First-principles data

Compound & Symmetry & System & Functional & Remark & Result \\
\hline
Si2CN4 & Aea2 & substitutional boron impurity at the carbon site (B_C) & r2SCAN with HSE06 band edges + a polaron self-interaction correction & the host's gap may be too narrow; this method missed its lab check & (0/-) CTL above the VBM 2.28 eV; (0/-) CTL below the CBM 3.49 eV \\
OH-terminated amorphous SiO2 (4.1 OH/nm²) & - & reaction O-H* + O-AlEt2* → (O)2AlEt* + C2H6 (later ligand exchange; following O-H* + AlEt3 → O-AlEt2* + C2H6; the grafted Al is bonded to one O and one OH of the surface), cell cross-section 1.45 nm² parallel to the surface & transition-state theory on ωB97M-V//r2SCAN+rVV10 & r2SCAN+rVV10 missed its lab check on barriers; a higher saddle may lie on the way; one patch of a glass that a learned potential made & log10 k (k in s⁻¹) at 100 °C 4.8; log10 k (k in s⁻¹) at 200 °C 6.4; log10 k (k in s⁻¹) at 300 °C 7.4; log10 k (k in s⁻¹) at 400 °C 8.1 \\
Si(001)-(2×1) with H on the surrounding sites and one As atom in the nearest non-bonded equivalent top-layer site & - & reaction Si2H6(g) → SiH3* + SiH3* (dissociative adsorption) at the two atoms of one dimer (bare Si and bare Si), As with no H attached, in-plane cell area 2.36 nm2 & transition-state theory on r2SCAN+rVV10 & this method missed its lab check on barriers & log₁₀ of the first-order rate constant for reaction from the adsorbed state, in s⁻¹, at 800 °C 10.5; log₁₀ of the first-order rate constant for reaction from the adsorbed state, in s⁻¹, at 1000 °C 10.9 \\
capacitor at V = 0 (film: wurtzite Al0.75Sc0.25N (0001), both electrodes: CoSi2 (111) with Si termination) & - & 8 cation planes thick, ordered alloy with zigzag chains of the rarer cation, fluorite-type CoSi2 strained to fit the film, abrupt single-domain model & r2SCAN+rVV10 & not checked against measurements & second in-plane principal strain ε2 of the electrode lattice-matched to the film (tension positive) -1.3 %; upper principal value of the electrode's lattice-mismatch strain when fitted to the film (positive if stretched) -0.6 % \\
Hf0.5Zr0.5O2 in the tetragonal P42/nmc structure with Al replacing 18.8% of the cations, charge-balanced by vacancies on 4.69% of the O sites & - & fully relaxed, single Hf13Zr13Al6O61 SQS & HSE06 on r2SCAN+rVV10 geometries & not checked against measurements; the tetragonal cell is distorted, and is tetragonal only on average & highest occupied level relative to that of the polar Pca2_1 phase, aligned at the anions 0.01 eV; CBO with respect to the polar Pca21 phase, aligned at the anions -0.07 eV \\
a-In–Ga–Zn–O with cation ratio In:Ga:Zn = 2:1:2 & - & O atom (bonded to 2 In and 2 Zn at 1.94 to 2.26 Å) (the higher in coupling of 2 such), pristine structure from quench run 1 & r2SCAN with semicore states & such values missed their lab check; a learned potential made the glass & electric quadrupole coupling constant C_Q of the O-17 nucleus 2.03 MHz \\
WC & P-6m2 & freestanding (0001) thin film (t = 1.85 nm), thickness 13 atomic layers, two W-terminated surfaces, T = 300 K, I ∥ [1-100] & PBEsol + non-self-consistent spin-orbit coupling on rescaled r2SCAN geometries & not checked against measurements & ballistic-limit G/W 8.86 G₀/nm; ballistic conductance per unit cross-sectional area 0.374 ×10¹⁵ S/m²; (G_bal/A)/(G_bal/A)_bulk 1.26; electrical conductivity normalized to the bulk value for the same constant relaxation time 1.25 \\
face-centered cubic Rh(111) with randomly deposited, annealed N at an areal density of 8.0 atoms/nm² & - & average of 2 samples, 100 Å² surface supercell & r2SCAN & not checked against measurements & share of surface-reflected electrons that conserve k∥ 0.37; fraction of electrons reflected into a different band 0.53 \\
monoclinic HfO2(001) on amorphous SiO2 & - & O atom (bonded to 1 Si at 1.67 Å and 2 Hf at 2.10 to 2.11 Å; 2.3 Å from the defect's centre; 0.3 Å into the monoclinic HfO2 from the interface) at an O vacancy (charge +1; spin moment 1 μB; 2.6 Å into the monoclinic HfO2 from the interface) in a stack & HSE06 ΔSCF & atoms' shifts narrowly missed their lab check; one small model of the interface; the mean of any spin-split line & change in the same atom's O 1s binding energy on introducing the defect 0.67 eV \\
gaseous CuF2 & - & name: copper difluoride & ωB97M-V//ωB97X-D3(BJ) & - & IP_vert 13.15 eV \\
AlN with dual cation substitution by Ca (8.33%) and Si (8.33%) in the layered-hexagonal (h-BN-type) phase, layers held planar & - & on a wurtzite-phase (0001) template at +2% epitaxial strain, single quasirandom Al40Ca4Si4N48 supercell & r2SCAN+rVV10 & not checked against measurements & a 3.204 Å; c-axis lattice parameter 4.359 Å \\
amorphous In-Ga-Zn oxide (In:Ga:Zn = 1:2:1) & - & O atom (bonded to 2 In and 1 Ga; 3.18 Å from the defect) at interstitial H (charge -1; as H on metal; nearest metals Ga at 1.7 Å, In at 2.1 Å, In at 2.4 Å, Zn at 2.8 Å and In at 3.0 Å) & r2SCAN & such values missed their lab check; a learned potential made the glass; usually not the lowest form at this charge; includes a lasting rearrangement of the glass & electric quadrupole coupling constant C_Q of the O-17 nucleus 5.01 MHz; quadrupolar asymmetry 0.30 \\
baddeleyite (ZrO2) & - & aluminum–hydrogen defect pair (Al_Zr–H_i), charge state -2 & r2SCAN & - & partial charge q from Bader analysis of one O atom 3.8 Å away from the defect center, the higher in signed value of 2 types there -1.31 e; Bader atomic charge at a single O site (distance to defect centre: 4.0 Å) -1.36 e; Bader atomic charge at a single Zr site (distance to defect centre: 4.2 Å) 2.64 e \\
gas-phase dissociative ionization e⁻ + SiHEt → SiEt + H⁺ + 2 e⁻ & - & - & CCSD(T)//ωB97X-D3(BJ) & not checked against measurements & 0 K thermochemical threshold energy 16.79 eV \\
SiO2 on Si0.75Ge0.25(001) strained to Si & - & Si dangling bond (backed by two Si and one Ge, a centre of the Pb family) near the interface, 0.9 Å into the Si0.75Ge0.25 from interface 1, total charge +1, reaction: Si-H → bare Si + H in a nearby bond & HISS & one path at one site in one model; more than one step, with one saddle converged; the same calculation in HSE06 missed its lab check & energy of the transition state relative to the neutral passivated site alone and a hole at the valence edge of Si0.75Ge0.25 2.76 eV \\
the reaction NiCl2* + SiCl3* → NiCl* + SiCl4* on Ni-terminated δ-Ni2Si(100) (axes b < a < c) & - & - & optB88-vdW//rev-vdW-DF2 & this method puts whole depositions too far uphill & reaction energy for separately adsorbed reactants and products 0.97 eV \\
reaction of Ni(CH2CHCH2)2 with HCl to form Ni(CH2CHCH2)Cl and CH3CHCH2 in the gas phase & - & - & transition-state theory with Eckart tunneling on PBE0-D3(BJ)//ωB97X-D3(BJ) & the same calculation in ωB97M-V missed its lab check on rates & log10(k∞/cm³ molecule⁻¹ s⁻¹) at 100 °C -16.9; log10(k∞/cm³ molecule⁻¹ s⁻¹) at 200 °C -16.1; log10(k∞/cm³ molecule⁻¹ s⁻¹) at 300 °C -15.5; log10(k∞/cm³ molecule⁻¹ s⁻¹) at 400 °C -15.0 \\
Ir(Me-amd)(CO)2 adsorbed on Al/Ir-terminated IrAl(110) & - & Me-amd: N,N'-dimethylacetamidinate & optB88-vdW//rev-vdW-DF2 & the same calculation in rev-vdW-DF2 missed its lab check on binding energies & Gibbs adsorption energy within the harmonic approximation at 200 °C and 10 Pa -1.34 eV; Gibbs adsorption energy within the harmonic approximation at 300 °C and 10 Pa -0.99 eV; Gibbs adsorption energy within the harmonic approximation at 400 °C and 10 Pa -0.65 eV \\
an isolated pair of neutral Cl and Pd atoms & - & lowest electronic state found, head-on collision, by centre-of-mass energy & scalar-relativistic MP2 & not checked against measurements & r_min(E = 1000 eV) 0.562 Å; r_min(E = 3000 eV) 0.3838 Å \\
single H2O molecule on suspended graphene with one H-terminated nanopore (ten atoms of two adjacent rings missing, one H on each of 8 rim atoms) & - & saddle-point configuration for penetration & r2SCAN+rVV10 & within the noise & harmonic wavenumber of the guest with the sheet held still (8th highest mode, negative if imaginary) -30 cm-1; real wavenumber along the path with the sheet held still 39 cm-1 \\
SiH2F2(a) → SiH2F(a) + F(a) on the Si-terminated (111) face of TiSi2, Strukturbericht C54 & - & - & RPBE//rev-vdW-DF2 & not checked against measurements & reaction energy for separately adsorbed reactants and products 0.14 eV \\
CoSi2(110) slab with one B atom substituted at the Co site 1.9 Å below its Co/Si-terminated surface & - & - & BEEF-vdW on rescaled rev-vdW-DF2 geometries & the same calculation in rev-vdW-DF2 missed its lab check on pure metals & E_sub (B from BH3(g) − 3/2 H2(g), Co to FM bulk Co) 0.43 eV; solute segregation energy (zero at the corresponding site 3.8 Å deep, negative where this site is more stable) -0.27 eV \\
V_O in a-In-Ga-O (In:Ga = 2:1) & - & S2 (180-atom structural model) & HSE06 & a learned potential made the glass; not checked against measurements; the RPA puts such levels lower in energy & defect level +2/0 below EC (positive = below the CBM), with each charge state at its minimum-energy site -0.44 eV \\
(10-10) surface of AlN with one NH2 group bound to each outermost aluminum atom and one hydrogen atom to each outermost nitrogen atom & - & O atom (in ClMoO2; bonded to Mo; accepting an H bond from N; one of 2 alike) of the adsorbed product of the step N-H* + MoO2Cl2 → N-MoO2Cl* + HCl, adsorbed at an areal density of 1.08/nm² & r2SCAN ΔSCF on r2SCAN+rVV10 geometries & not checked against measurements; the product may have lower forms & chemical shift ΔEb of the oxygen 1s binding energy relative to oxygen bonded to molybdenum in MoO2Cl2 vapour -4.08 eV; initial-state O 1s chemical shift referenced to Mo-bonded O in the free MoO2Cl2 molecule -2.64 eV; O 1s final-state shift (screening part only) vs. Mo-bonded O in MoO2Cl2(g) -1.44 eV \\